First-principles data

L12 NiPt3 (Pm-3m, no. 221), manganese replacing nickel, 1 in every 8 substituted / r2SCAN+rVV10 (remark: doubtful) / net spin moment of the cell: 15.06 μB
cubic diamond (C), substitutional fluorine, 1 in every 32 substituted / PBEsol / net spin moment of the cell: 1 μB / largest spin moment on one atom: 0.160 μB
ZrO2 (P42/nmc), N substituting for O, 25% N / LDA / net spin moment of the cell: 1 μB / largest spin moment on one atom: 0.587 μB
tetragonal CsPb2Br5, barium replacing cesium, 1 in every 4 substituted / PBE / net spin moment of the cell: 1 μB / largest spin moment on one atom: 0.059 μB
ordered Ge0.25Si0.75O2 (P2/m, no. 10), neutral vacancy on the silicon sublattice (site 1 of 2), supercell of 48 atoms / PBEsol (remark: doubtful: the moment doesn't fit the electron count, so bands are partly filled on this k-mesh) / net spin moment of the cell: 3.031 μB / largest spin moment on one atom: 0.367 μB
SnGeO4 (Cmmm), neutral Sn vacancy, 24-atom cell / PBEsol (remark: doubtful) / net spin moment of the cell: 3.965 μB
In2GaAlO6 (R3, no. 146), neutral vacancy on the gallium sublattice, supercell of 40 atoms / AM05 / net spin moment of the cell: 3 μB / largest spin moment on one atom: 0.413 μB
AgTaO3 (R-3c, no. 167), molybdenum replacing tantalum, 1 in every 8 substituted / LDA (remark: doubtful) / net spin moment of the cell: 0.332 μB / largest spin moment on one atom: 0.130 μB
Ca2NH (P-3m1), neutral H vacancy, 36-atom cell / PBE / net spin moment of the cell: 1 μB / largest spin moment on one atom: 0.038 μB
Sr2ZrTiO6 (I4/m), N substituting for O (6-fold site), 1 in 24 / PBEsol / net spin moment of the cell: 1 μB / largest spin moment on one atom: 0.450 μB
ordered In0.5Ga0.5S (R3m, no. 160), neutral vacancy on the indium sublattice, supercell of 28 atoms / LDA (remark: doubtful) / net spin moment of the cell: 0.000 μB / largest spin moment on one atom: 0.000 μB
Mg5Zn2O7 (C2/m, no. 12), neutral vacancy on the magnesium sublattice (site 3 of 3), supercell of 42 atoms / PBE+D4 (remark: doubtful) / net spin moment of the cell: 2 μB
MgI2, neutral Mg-on-I antisite in a sheet, 36-atom cell / LDA / net spin moment of the cell: 1 μB / largest spin moment on one atom: 0.248 μB
rutile TiO2, nitrogen replacing oxygen, -1.2% (001) epitaxial strain, dopant fraction 1/16 / PBEsol+U / net spin moment of the cell: 1 μB / largest spin moment on one atom: 0.526 μB
NaBaBi (P31m, no. 157), neutral sodium interstitial, supercell of 27 atoms / HSEsol (remark: doubtful) / net spin moment of the cell: 1 μB
wolframite-type MnMoO4 (P2/c), V substituting for Mo, 1 in 4 / mBJ (remark: doubtful) / net spin moment of the cell: 0.307 μB / largest spin moment on one atom: 3.913 μB